Compound, Space group, Theory, Result
TlRh(CO3)2, R-3, r2SCAN meta-GGA, mean Bader charge (Tl) 0.86 e; mean Bader charge (Rh) 1.51 e; mean Bader charge (C) 2.35 e; mean Bader charge (O) -1.18 e
Cu2GeTeS2, Imm2, r²SCAN + SOC, valence spin splitting 20 meV; valence spin splitting coefficient α 0.92 eV Å; conduction spin splitting 14 meV
BaP2, P2_1/c, r²SCAN+rVV10, electron density of states mass 0.59 m_e; effective density of conduction states at 300 K 1.1e+19 per cm³; distance to the next conduction band 0.33 eV; hole mass 0.95 m_e; hole density of states mass 1.1 m_e; effective density of valence states at 300 K 2.7e+19 per cm³
NbMoAl6, P4/mmm, r2SCAN meta-GGA, permittivity at 633 nm (ε1) 21; permittivity at 633 nm (ε2) 26
K2ScGaBr6, R-3, r²SCAN+rVV10, electron effective mass 1.90 electron masses
C5H11NO2S, C2/c, r²SCAN+rVV10, electron density of states mass 1.8 m_e; effective density of conduction states at 300 K 6.2e+19 per cm³; distance to the next conduction band 0.15 eV; hole mass 5.0 m_e; hole density of states mass 5.7 m_e; effective density of valence states at 300 K 3.4e+20 per cm³
C11H15N3O3, P21, r²SCAN + SOC, r2SCAN gap with the coupling 2.12 eV
CoMnV4O12, P1, r²SCAN+U, nearest neighbours (V–O) 1.64 Å; nearest neighbours (Co–O) 2.04 Å; nearest neighbours (Mn–O) 2.08 Å
AgZnCr4Se8, F-43m, HSE06 hybrid DFT, calculated band gap 0.0 eV
Ta2NiPd9, P4/mmm, r2SCAN meta-GGA, mean Bader charge (Ta) 1.63 e; mean Bader charge (Ni) 0.33 e; mean Bader charge (Pd) -0.40 e
Mn4SiSb2, I4/mcm, r2SCAN meta-GGA, mean Bader charge (Mn) 0.55 e; mean Bader charge (Si) -0.83 e; mean Bader charge (Sb) -0.69 e
LaNb2N3, Immm, r2SCAN meta-GGA, "electrons per atom (filled shells, La 5d) 1.6; band centre from the Fermi level (filled shells, La 5d) -3.56 eV; electrons per atom (filled shells, La 4f) 0.3; band centre from the Fermi level (filled shells, La 4f) -2.53 eV; electrons per atom (filled shells, Nb 4d) 3.4; band centre from the Fermi level (filled shells, Nb 4d) -3.88 eV"